[r²SCAN on HSE06 geometries] carbon (C) [Fd-3m, #227], molybdenum substitutional, charge -1, spin 1/2, about D2d symmetry, nucleus: Mo with 12 C at 1.86 to 2.59 Å, part of the defect and with the most spin (remark: not checked against measurements): quadrupole coupling eQVzz/h of ⁹⁵Mo = -4.59 MHz